First-principles data

At the rSCAN level, BaSn (Cmcm, no. 63) shows a calculated E_g of 0.00 eV.

According to PBEsol, CoNi3GeSi3 (Pm, no. 6) has a ρ of 6.763 g cm⁻³, a mean nearest-neighbour (NN) spacing of 2.266 Å, an a-axis length of 5.148 Å, a b of 3.302 Å, a c lattice constant of 5.660 Å and a cell angle beta (conventional cell) of 90.10 °.